Calculated properties

## BaSb (space group P-62m), neutral Ba vacancy (site 2 of 2), 36-atom cell
DFT-HSE06 results
remark: doubtful
net spin moment of the cell: 2 μB

## ilmenite NiO3Ti (space group R-3, #148), Bi replacing Ti (BiTi), site fraction 1/8
DFT (LDA) results
remark: not the ground state; doubtful: the moment doesn't fit the electron count, so bands are partly filled on this k-mesh
net spin moment of the cell: 15.18 μB
largest spin moment on one atom: 1.441 μB

## Sb2SnTe4 (space group R-3m, #166), Mo replacing Sn (MoSn), site fraction 1/4
DFT (LDA) results
remark: doubtful: the moment doesn't fit the electron count, so bands are partly filled on this k-mesh
net spin moment of the cell: 2.379 μB
largest spin moment on one atom: 1.833 μB

## MgS3Zn2 (space group P6_3mc, #186), Cl replacing S (ClS) (next to 3 Mg and 1 Zn), doped with 16.7% chlorine
DSH results
remark: doubtful: the k-mesh, or the interpolation on it, may be too coarse
net spin moment of the cell: 0.125 μB
largest spin moment on one atom: 0.009 μB

## H4I2MgO2 (space group C2/m, #12), Te replacing I (TeI), site fraction 1/6
DFT-r2SCAN results
net spin moment of the cell: 1 μB
largest spin moment on one atom: 0.384 μB

## K2NaInP2 (space group C2/c), neutral P interstitial, 24-atom cell
DFT-PBEsol results
remark: doubtful
net spin moment of the cell: 0.333 μB
largest spin moment on one atom: 0.054 μB

## BaCoSe2O8 (space group R-3), neutral F interstitial, 36-atom cell
DFT-r2SCAN results
net spin moment of the cell: 10 μB
largest spin moment on one atom: 2.895 μB

## pyrite-type N2Si, B replacing N (BN), site fraction 1/16
PBEsol+SOC results
net spin moment of the cell: 1.93 μB
largest spin moment on one atom: 0.487 μB
largest orbital moment on one atom, in size: 0.000 μB

## MgAg2InF7 (space group Imma), Ti substituting for In, 1 in 4
SOGGA11 results
remark: doubtful: the moment doesn't fit the electron count, so bands are partly filled on this k-mesh
net spin moment of the cell: 0.888 μB
largest spin moment on one atom: 0.785 μB

## FrPbCO3F (space group P-6m2), neutral Fr vacancy, 28-atom cell
mBEEF results
net spin moment of the cell: 0.999 μB
largest spin moment on one atom: 0.141 μB

## HfNb3O6 (space group R-3, #148), Ta replacing Hf (TaHf), site fraction 1/4
DFT (LDA) results
remark: doubtful
net spin moment of the cell: 0.044 μB
largest spin moment on one atom: 0.004 μB

## TiV2MoO10 (space group P4), neutral O vacancy (next to 1 Mo), 28-atom cell
TM results
net spin moment of the cell: 1.998 μB

## K2PbHgCl6 (space group R3), Sr substituting for K (site 2 of 2), 1 in 6
DFT-r2SCAN results
net spin moment of the cell: 1 μB
largest spin moment on one atom: 0.430 μB

## AgO8W2Y (space group C2/m, #12), neutral W monovacancy (VW) (6-fold site), cell size N_atoms = 24
DFT-PBEsol results
net spin moment of the cell: 2 μB
largest spin moment on one atom: 0.558 μB

## As2Ga6P3Sb (space group Pm, #6), neutral Ga monovacancy (VGa) (site 1 of 6), cell size N_atoms = 24
DFT-PBEsol results
remark: doubtful: the moment doesn't fit the electron count, so bands are partly filled on this k-mesh
net spin moment of the cell: 0.730 μB
largest spin moment on one atom: 0.107 μB

## CaCoH6Na (space group F-43m, #216), neutral Ca monovacancy (VCa), cell size N_atoms = 36
DFT (LDA) results
net spin moment of the cell: 2 μB
largest spin moment on one atom: 0.438 μB